Simulation summary

ordered Hf0.5Zr0.5O2 [Pc], Cu at the Hf position, polar orthorhombic phase, Hf and Zr in alternate (001) planes, charge -2, spin 1/2, about C1 symmetry, nucleus: Zr with 7 O at 2.02 to 2.37 Å, 3.62 Å from the atom with the most spin by DD-PBE0 on HSE06 geometries (remark: hardly checked against measurements for such a metal; the isotropic part is numerically unsure by about 3 MHz; the isotropic part lacks core polarization) => ⁹¹Zr Fermi contact term A_iso -1.53 MHz
monoclinic ZrO2 [P21/c], vacancy of O next to a vacancy of O, charge -1, spin 1/2, on the O site with 4 Zr at a mean 2.21 Å and the O site with 4 Zr at a mean 2.21 Å, about Ci symmetry, nucleus: Zr with 7 O at 2.03 to 2.29 Å, 3.93 Å from the atom with the most spin, mean of 2 alike by r2SCAN on HSE06 geometries (remark: hardly checked against measurements for such a metal; much of the isotropic part may be the PAW potential's error; the isotropic part is numerically unsure by about 3 MHz; the orbital term is left out, and may be large; the isotropic part lacks core polarization; in a test radical the isotropic part was over 25% off the all-electron value) => ⁹¹Zr Fermi contact term A_iso -2.41 MHz